First-principles data

According to r2SCAN+rVV10 with HSE06 band edges, the Sr2TiO4(001)/Ta2O5(110) interface has a valence band lineup (film measured from the substrate) of -0.164 eV and a conduction band lineup (film measured from the substrate) of -1.32 eV.

According to r2SCAN+rVV10 with HSE06 band edges, the WS2(0001)/Bi2Te2S(0001) interface has a valence band lineup (film measured from the substrate) of -0.151 eV and a conduction band lineup (film measured from the substrate) of 1.12 eV.

At the r2SCAN+rVV10 with HSE06 band edges level, the BaB2Se6(001)/SrAu2O4(110) interface shows a valence band lineup (film measured from the substrate) of 0.353 eV and a conduction band lineup (film measured from the substrate) of -0.185 eV.

At the r2SCAN+rVV10 with HSE06 band edges level, Pbca HfO2(010) on 4H SiC(11-20) shows a valence band lineup (film measured from the substrate) of -2.90 eV and a conduction band lineup (film measured from the substrate) of -0.0363 eV.

At the r2SCAN+rVV10 with HSE06 band edges level, the SnF4(001)/MgF2(100) interface shows a valence band lineup (film measured from the substrate) of 0.687 eV and a conduction band lineup (film measured from the substrate) of -3.40 eV.

At the r2SCAN+rVV10 with HSE06 band edges level, P63/mmc InGaO3(0001) on Fm-3m K2PdCl6(111) shows a valence band lineup (film measured from the substrate) of 0.543 eV and a conduction band lineup (film measured from the substrate) of 1.70 eV.

At the r2SCAN+rVV10 with HSE06 band edges level, the SrO(100)/ferroelectric orthorhombic HfO2(100) interface shows a valence band lineup (film measured from the substrate) of 1.05 eV and a conduction band lineup (film measured from the substrate) of -0.212 eV.

According to r2SCAN+rVV10 with HSE06 band edges, the SrTe(100)/CaO(100) interface has a valence band lineup (film measured from the substrate) of 1.72 eV and a conduction band lineup (film measured from the substrate) of -1.40 eV.

At the r2SCAN+rVV10 with HSE06 band edges level, the orthorhombic CsPbBr3(010)/Pb2ZrTiO6(110) [perovskite (100)] interface shows a valence band lineup (film measured from the substrate) of 1.69 eV and a conduction band lineup (film measured from the substrate) of -0.107 eV.

According to r2SCAN+rVV10 with HSE06 band edges, P42/nmc HfO2(101) on P-3m1 Tm2O2S(0001) (remark: 4f levels left out) has a valence band lineup (film measured from the substrate) of -1.23 eV and a conduction band lineup (film measured from the substrate) of 0.940 eV.

According to r2SCAN+rVV10 with HSE06 band edges, the WSe2(0001)/AgScO2(0001) interface has a valence band lineup (film measured from the substrate) of -0.321 eV and a conduction band lineup (film measured from the substrate) of -2.43 eV.

At the r2SCAN+rVV10 with HSE06 band edges level, P63mc CdSe(0001)A on R-3m Bi2GeTe4(0001) shows a valence band lineup (film measured from the substrate) of -0.116 eV and a conduction band lineup (film measured from the substrate) of 0.998 eV.

At the r2SCAN+rVV10 with HSE06 band edges level, the InN(0001)A/Ca2GeO4(101) interface shows a valence band lineup (film measured from the substrate) of 2.02 eV and a conduction band lineup (film measured from the substrate) of -2.74 eV.

According to r2SCAN+rVV10 with HSE06 band edges, Fm-3m BaTe(100) on Pm-3m SrTiO3(100) has a valence band lineup (film measured from the substrate) of 2.61 eV and a conduction band lineup (film measured from the substrate) of 1.32 eV.

According to r2SCAN+rVV10 with HSE06 band edges, the RbBr(100)/HoN(100) interface, fit 2 (remark: 4f levels left out) has a valence band lineup (film measured from the substrate) of -3.31 eV and a conduction band lineup (film measured from the substrate) of 1.22 eV.

At the r2SCAN+rVV10 with HSE06 band edges level, F-43m InSb(110) on P3121 BaZnO2(10-10) shows a valence band lineup (film measured from the substrate) of 2.34 eV and a conduction band lineup (film measured from the substrate) of -1.55 eV.

At the r2SCAN+rVV10 with HSE06 band edges level, Fm-3m Ar(100) on P4/nmm BaHI(001) shows a valence band lineup (film measured from the substrate) of -4.86 eV and a conduction band lineup (film measured from the substrate) of 2.05 eV.

At the r2SCAN+rVV10 with HSE06 band edges level, the CaZrO3(001)/Pb2O3(100) interface shows a valence band lineup (film measured from the substrate) of -1.29 eV and a conduction band lineup (film measured from the substrate) of 2.35 eV.

At the r2SCAN+rVV10 with HSE06 band edges level, the LiCl(100)/KInTe2(110) interface shows a valence band lineup (film measured from the substrate) of -3.86 eV and a conduction band lineup (film measured from the substrate) of 2.43 eV.

At the r2SCAN+rVV10 with HSE06 band edges level, the monoclinic BiVO4(010)/CuBS2(101) interface shows a valence band lineup (film measured from the substrate) of -2.18 eV and a conduction band lineup (film measured from the substrate) of -1.78 eV.

According to r2SCAN+rVV10 with HSE06 band edges, the KBr(100)/SrMg2Bi2(10-11) interface has a valence band lineup (film measured from the substrate) of -4.55 eV and a conduction band lineup (film measured from the substrate) of 0.397 eV.

According to r2SCAN+rVV10 with HSE06 band edges, the AlN(10-10)/RbLaO2(0001) interface has a valence band lineup (film measured from the substrate) of -3.60 eV and a conduction band lineup (film measured from the substrate) of -2.70 eV.

According to r2SCAN+rVV10 with HSE06 band edges, the AlF3(0001)/AlPO4(0001) interface has a valence band lineup (film measured from the substrate) of -3.22 eV and a conduction band lineup (film measured from the substrate) of -0.313 eV.

At the r2SCAN+rVV10 with HSE06 band edges level, Fm-3m KBr(100) on Fm-3m NaBr(100) shows a valence band lineup (film measured from the substrate) of -0.0211 eV and a conduction band lineup (film measured from the substrate) of 0.157 eV.